Simulation summary

Formula; Symmetry; System; Method; Remark; Result
ScGa3Al3N7; Cm; -1.5% uniaxial strain along [010]; PBEsol; -; V/N 11 Å³/atom
Zn3Se2Te; P31m, #157; -; r2SCAN; -; enthalpy of formation -0.7 eV atom⁻¹
MgPb2Zn3Te6; Pmm2; -; LDA; -; hole eff. mass (directional harmonic avg.) 0.431 m_0
ordered Hg0.75Zn0.25S; Amm2, #38; -; LDA; without LO-TO splitting; maximum zone-center phonon frequency (no LO-TO splitting) 313 1/cm
C7H3F2As; P21/m, #11; -; AK13; doubtful; hole eff. mass (directional harmonic avg.) 3.754 m_0
Ca2Hf2Ni11Pd; I4/mmm, #139; -; r2SCAN; -; calculated electronic band gap 0.0 eV
Rb2AgAuH6; I4/mmm, #139; -; PET-MAD-S 1.6 (machine-learned potential); -; "second-order elastic constant C44 21.00 GPa; VRH Poisson's ratio 0.132; polycrystalline longitudinal sound velocity 2.901 km s⁻¹; transverse elastic wave velocity in the polycrystal 1.889 km s⁻¹; Debye temperature ΘD from the average sound velocity 246.9 K"
K2NiF4-type calcium orthogermanate; -; +1.5% isotropic strain within the (100) plane; DD-RSH-CAM; -; calculated electronic band gap 6.4 eV
Ba2CdBi2; Cmc21, #36; -; PET-OMat-S (machine-learned potential); -; enthalpy of formation -0.7 eV atom⁻¹
TaNbPd4; Cmmm; +2% biaxial strain in the (001) plane, other dimensions held; r2SCAN; -; "density of states N(E) averaged over approximately EF ± 0.2 eV 0.544 states/eV per atom; mean in-plane stress σ∥ (positive = tensile) 9.069 GPa"
LuSbO4; I41/a, #88; -; HSE06; -; enthalpy of formation -2.4 eV atom⁻¹
CaGe4O4; I41/amd; -; HSE06; doubtful: two programs disagree under PBEsol; "mean NN distance 1.823 Å; unit-cell parameter a 7.409 Å; lattice parameter c 15.32 Å; average Ge-site bond length (first coordination sphere) 1.810 Å"